At the hybrid DFT (HSE06) level, Ge₄SSe₃ in #47 (remark: without LO-TO splitting) shows a highest optical phonon frequency at Γ of 195 cm-1.

According to PET-OMAD-S (machine-learned potential), Mg₂Ca₆O in #225 (remark: without LO-TO splitting) has a highest optical phonon frequency at Γ of 253 cm-1.

At the MACE-MPA-0 (machine-learned potential) level, AuHf in #129 (remark: without LO-TO splitting) shows a highest optical phonon frequency at Γ of 158 cm-1.

According to DFT (PBEsol), PtRhTi₂Ge₂ in #187 (remark: without LO-TO splitting) has a highest optical phonon frequency at Γ of 291 cm-1.

At the DFT (r2SCAN) level, Co₈Ru in #139 (remark: without LO-TO splitting) shows a highest optical phonon frequency at Γ of 277 cm-1.

According to DFT (r2SCAN), Zr₂Si in #140 (biaxially strained by -1.6% in the (001) plane) (remark: without LO-TO splitting) has a highest optical phonon frequency at Γ of 354 cm-1.

According to DFT (r2SCAN), B20 RuSi (remark: without LO-TO splitting) has a highest optical phonon frequency at Γ of 446 cm-1.

At the r2SCAN+D3(BJ)-ATM level, elpasolite AlLiK₂H₆ (biaxially strained by +1.6% in the (001) plane) (remark: without LO-TO splitting) shows a highest optical phonon frequency at Γ of 1525 cm-1.